Computed values

K2SbF5 (potassium pentafluoroantimonate(III)) in Cmcm by HSE => computed bandgap energy 6.08 eV
Tl2Ca2PuO6 in C2/m by r²SCAN => electron effective mass m_e* at 11° from a 2.4 mₑ, m_e* (11° from c*) 3.7 mₑ, conduction-band effective mass along b 4.0 mₑ